{"formula": "AlAs2TiTl", "sg": "P-4m2", "xc": "WC", "D(E) averaged from about 0.2 eV below to about 0.2 eV above EF [states/eV per atom]": 0.714}
{"formula": "O4TaV", "sg": "I-4m2", "case": "ferromagnetically ordered", "xc": "DFT-PBEsol", "enthalpy of formation [eV per atom]": -2.64}